{"compound": "α-gallium nitride", "system": "O interstitial (Oᵢ), charge -1, spin 1/2, about Cs symmetry, nucleus: Ga with 1 O at 1.80 Å and 3 N at 1.93 to 1.94 Å, 3.13 Å from the atom with the most spin", "method": "DD-PBE0 on HSE06 geometries", "remark": "this charge is never the stable one", "⁶⁹Ga quadrupole coupling constant [MHz]": 38.8, "Voronoi spin population of the atom [electrons]": -0.004}